Within r²SCAN, an O atom (neighbours Ga at 1.82 Å (which has 4 O), In at 2.05 Å (5 O), In at 2.25 Å (4 O); 3.21 Å from the defect) at an O vacancy holding one H (charge -1; as H on metal; the missing O was bonded to 2 In and 1 Ga; nearest metals In at 1.9 Å, Ga at 1.9 Å, In at 2.1 Å, Zn at 3.9 Å and Zn at 3.9 Å) in InGaZnO$_{4}$ in a low-density amorphous state at 5.53 g/cm³ (remark: not checked against measurements; a learned potential made the glass; metals trap two of the electrons, and in HSE06 such forms are almost never as stable as charge +1; without the cell's charged background, about 0.2 eV higher per unit of positive charge; with the core hole its sign may differ) is found to have an initial-state oxygen 1s core-electron binding energy minus its mean value in the film without defects of -0.53 eV and an O 1s binding energy shift in the initial-state approximation, relative to the same atom without the defect of -0.49 eV.